DFT results

formula  symmetry  case  theory  remark  electron affinity (EA) [eV]  expt.
(10-11)-oriented Ru2SrO6 surface  P-31m  film 6.8 angstroms in thickness  LDA  -  4.60  -
(100)-oriented AlSiP3 surface  Pnma  film 8.8 angstroms in thickness  SCAN  doubtful: the cells may differ in a second way, such as a distortion that only some of them made, so their differences needn't come from the stated change  4.28  -
Mg3Bi2  R-3c  (0001) surface, 17.2 Å film  r2SCAN  -  4.72  -
(110)-oriented thortveitite-type calcium pyroarsenate surface  -  film 5.5 angstroms in thickness  PBEsol+D3(BJ)  doubtful: the cells may differ in a second way, such as a distortion that only some of them made, so their differences needn't come from the stated change  2.90  -
(010)-oriented Cd2PbSeTe2 surface  Cm  film 6.8 angstroms in thickness  HSE06  -  3.51  -
(100)-oriented ordered Ga0.5Al0.5As0.5Sb0.5 surface  Pmm2  film 10.5 angstroms in thickness  HSE06  -  4.07  -
(010)-oriented Ba2SiO2S2 surface  P2_1/m  film 12.1 angstroms in thickness  HSE06  -  1.56  -
(100)-oriented SrGeV2O8 surface  C2/m  film 8.4 angstroms in thickness  HSE06  -  4.97  -
ZrSn2S2Se4  Cm  sheet, 2 layers  HSE12s  doubtful  5.62  -
AlB2P2As  C2  (100) surface, 10.3 Å film  HSE06  -  4.06  -
uranyl metaborate  C2/c  nanosheet, thickness of 2 layers  rVV10  -  5.81  -
zinc telluride  R-3m  nanosheet, 1-layer slab  rVV10  -  4.49  ZnTe (F-43m): electron affinity = 3.5 eV (300 K)
(010)-oriented scandium aluminate surface  P2_1/m  film 8.1 angstroms in thickness  HSE12s  -  1.49  -
ScSbSe3  P2_1/m  nanosheet, thickness of 2 layers  rVV10  -  4.74  -
(110)-oriented GaAgOS surface  P2_1/c  film 9.2 angstroms in thickness  PBEsol  -  4.44  -
Te2Se  -  nanosheet  LDA  doubtful  5.28  -
(010)-oriented InMgBr3 surface  Pnma  film 7.8 angstroms in thickness  PBEsol  -  3.16  -
(100)-oriented Zr3Ca2O8 surface  C2/m  film 15.7 angstroms in thickness  HSE06  -  0.66  -
(11-20)-oriented SnMn2F6 surface  P-31m  film 8.3 angstroms in thickness  HSE06  -  2.04  -
(010)-oriented scandium niobate surface  C2/c  film 15.7 angstroms in thickness  PBEsol  doubtful: the cells may differ in a second way, such as a distortion that only some of them made, so their differences needn't come from the stated change  3.55  -
BaCaC2O6  P21/m  (010) surface, 5.2 Å film  BEEF-vdW  -  2.82  -
(110)-oriented Cu2SiS3 surface  Cmc2_1  film 10.9 angstroms in thickness  HSE06  -  3.50  -
Ga6Se5S  -  neutral vacant Se site (VSe) (site 4 of 5) in a sheet, 36-atom host supercell  GAM  doubtful  4.39  -
(010)-oriented Tl2Li3Br5 surface  C2/m  film 4.2 angstroms in thickness  HSE06  -  2.22  -
(11-20)-oriented PtKO6I surface  P312  film 5.2 angstroms in thickness  MS-PBEl  -  4.52  -
Ca2NbN3  C2/c  (100) surface, 9.2 Å film  LDA  -  2.99  -
AlB2N3  P6_3/mcm  nanosheet, 1-layer slab  HSE06  -  1.30  -
Rb2CdF2Cl2  I4/mmm  (100) surface, 11.4 Å film  r2SCAN  -  2.05  -
(10-11)-oriented BiCaBaBr surface  R-3m  film 9.0 angstroms in thickness  HSE06  -  1.96  -
MoSSe  R3m  nanosheet, thickness of 2 layers  rVV10  doubtful  3.92  -
(101)-oriented anatase titanium dioxide surface  -  film 14.0 angstroms in thickness  HSE12s  -  4.47  TiO2 (anatase, I41/amd): electron affinity = 3.9 eV
(001)-oriented beta-lead dioxide surface  P4_2/mnm  film 8.5 angstroms in thickness  HSE06  -  6.63  -